Calculations on Ag3TeSe3Br (R3m, no. 160) with r²SCAN+D4 yield a calculated widest gap near the Fermi level of 1.115 eV and a calculated gap between filled and empty levels of 1.115 eV.